{"compound": "Rb2CeSnTe4", "space_group": "P2/m", "method": "r2SCAN+rVV10", "Sn–Te nearest-neighbor distance [Å]": 3.12, "Ce–Te nearest-neighbor distance [Å]": 3.16, "Rb–Te nearest-neighbor distance [Å]": 3.62}
{"compound": "Rb3UCl6", "space_group": "P2_1/c", "method": "r2SCAN+U", "U–Cl nearest-neighbor distance [Å]": 2.77, "Rb–Cl nearest-neighbor distance [Å]": 3.20}
{"compound": "C8H7BF4O2Si", "space_group": "P-1", "method": "r2SCAN+rVV10", "H–O nearest-neighbor distance [Å]": 0.98, "H–C nearest-neighbor distance [Å]": 1.09, "C–F nearest-neighbor distance [Å]": 1.33, "B–O nearest-neighbor distance [Å]": 1.34, "shortest C–C distance [Å]": 1.38, "Si–O nearest-neighbor distance [Å]": 1.69}
{"compound": "CsCeCu2As2", "space_group": "P-3m1", "method": "DFT (r2SCAN)", "Cu–As nearest-neighbor distance [Å]": 2.44, "Ce–As nearest-neighbor distance [Å]": 3.10, "Cs–Cu nearest-neighbor distance [Å]": 3.76}
{"compound": "Y2Mg3Ni2", "space_group": "C2/m", "method": "DFT (r2SCAN)", "shortest Ni–Ni distance [Å]": 2.46, "Mg–Ni nearest-neighbor distance [Å]": 2.65, "Y–Ni nearest-neighbor distance [Å]": 2.85}
{"compound": "Ta4GeC2P", "space_group": "P-6m2", "method": "DFT (r2SCAN)", "Ta–C nearest-neighbor distance [Å]": 2.20, "Ta–P nearest-neighbor distance [Å]": 2.56, "Ta–Ge nearest-neighbor distance [Å]": 2.68}
{"compound": "Li4MoBr6F", "space_group": "F-43m", "method": "r2SCAN+U+rVV10", "Li–F nearest-neighbor distance [Å]": 1.89, "Li–Br nearest-neighbor distance [Å]": 2.53, "Mo–Br nearest-neighbor distance [Å]": 2.62}
{"compound": "Ba2Ag3AuSb4", "space_group": "P-4m2", "method": "r2SCAN+rVV10", "Ag–Sb nearest-neighbor distance [Å]": 2.72, "Au–Sb nearest-neighbor distance [Å]": 2.83, "Ba–Sb nearest-neighbor distance [Å]": 3.66}
{"compound": "SrPdIn2", "space_group": "Cmcm", "method": "DFT (r2SCAN)", "Pd–In nearest-neighbor distance [Å]": 2.79, "Sr–Pd nearest-neighbor distance [Å]": 3.07}
{"compound": "Mn8N", "space_group": "I4/mmm", "method": "DFT (r2SCAN)", "Mn–N nearest-neighbor distance [Å]": 1.94, "shortest Mn–Mn distance [Å]": 2.64}
{"compound": "Pd2GaTe", "space_group": "P21/c", "method": "DFT (r2SCAN)", "Pd–Ga nearest-neighbor distance [Å]": 2.53, "Pd–Te nearest-neighbor distance [Å]": 2.66}
{"compound": "Rh6Ga5Al", "space_group": "Immm", "method": "DFT (r2SCAN)", "Rh–Ga nearest-neighbor distance [Å]": 2.58, "Rh–Al nearest-neighbor distance [Å]": 2.59}
{"compound": "TlPtUSe3", "space_group": "Cmcm", "method": "r2SCAN+rVV10", "Pt–Se nearest-neighbor distance [Å]": 2.50, "U–Se nearest-neighbor distance [Å]": 2.82, "Tl–Se nearest-neighbor distance [Å]": 3.25}
{"compound": "SrAgSb", "space_group": "P2_1/m", "method": "r2SCAN+rVV10", "Ag–Sb nearest-neighbor distance [Å]": 2.86, "Sr–Sb nearest-neighbor distance [Å]": 3.29}
{"compound": "La2NiRh4As3", "space_group": "P-4m2", "method": "DFT (r2SCAN)", "Rh–As nearest-neighbor distance [Å]": 2.43, "Ni–Rh nearest-neighbor distance [Å]": 2.45, "La–Ni nearest-neighbor distance [Å]": 3.22}
{"compound": "Pb2Hg4O(NO3)6", "space_group": "Fd-3m", "method": "DFT (r2SCAN)", "N–O nearest-neighbor distance [Å]": 1.25, "Hg–O nearest-neighbor distance [Å]": 2.12, "Pb–O nearest-neighbor distance [Å]": 2.79}